First-principles data

The initial uptake of tetrakis(dimethylamido)hafnium after the inhibitor butanal (100 Pa; a full layer wherever it stays) on clean Ru(0001) vs. amorphous HfO₂ with 6.7 OH/nm² (P_prec = 10 Pa) was studied in transition-state theory on rev-vdW-DF2//r2SCAN+rVV10 (no better than guessing on published processes) (remark: this method missed its lab check on sticking probabilities; first steps on ideal surfaces, not a film's selectivity; one patch of a glass that a learned potential made; this approach missed its lab check on selectivity; uptake on HfO2 is rough; uptake on Ru(0001) may be too high), where its orders of magnitude by which uptake on Ru(0001) is faster than on HfO₂ at 150 °C equals -18.0, its orders of magnitude by which uptake on Ru(0001) is faster than on HfO₂ at 250 °C equals -16.6 and its orders of magnitude by which uptake on Ru(0001) is faster than on HfO₂ at 350 °C equals -15.4.